At the PBEsol at r2SCAN's lattice level, Bi on Si's site next to C on Si's site in diamond cubic Si (space group Fd-3m) (charge 0, C3v symmetry) shows a mean bond length d_C–Si from the defect C to its 3 nearest Si atoms (64-atom host supercell, 1×1×1 k-mesh) of 1.948 Å.